Computed values

According to PBEsol on r2SCAN geometries, an interstitial tin atom (Snᵢ) in vanadium aluminum carbide [#194] (remark: not checked against measurements; it pushes an atom of Al off its site) has a Sn defect formation energy (reference: elemental bulk Sn) of 4.06 eV. At the PBEsol on r2SCAN geometries level, a substitutional palladium impurity at the tantalum site (Pd_Ta) in tantalum monocarbide [#225] (rich limits from the elemental reference phases or the onset of spontaneous vacancy formation, neglecting secondary compound phases) (remark: not checked against measurements) shows a Pd impurity formation energy in the Ta-rich limit, referenced to bulk Pd of 3.86 eV and a Pd impurity formation energy in the C-rich limit, referenced to bulk Pd of 3.43 eV. At the RPBE on rescaled r2SCAN geometries level, interstitial I in TiSi [Pnma] (most stable site, I taken from HI with release of H2) (remark: not checked against measurements; the lowest interstitial has a host atom off its site, which may take a high barrier to reach; in the undisturbed crystal it would dissolve less, bind to vacancies much more strongly and perhaps move faster; the small cell strains the interstitial, raising its energy) shows a dissolution energy neglecting zero-point vibrations of 8.07 eV and an energy of solution corrected for zero-point vibrations using r2SCAN frequencies of 8.09 eV. According to r2SCAN+rVV10, one H2O molecule in ZnSnO₃ in the amorphous state (most stable location in one simulation box, center-to-nearest-atom distance in undisturbed glass: 2.42 Å, shortest contact: H···O 1.71 Å) (remark: not checked against measurements; a learned potential made the glass; for the intact gas, which may also react with the glass; the energy may include a settling of the glass; a lower site may be missing) has an insertion energy (from the gas phase, negative when bound) of -0.60 eV and a vibrational zero-point contribution to the solution energy E_sol of 0.13 eV.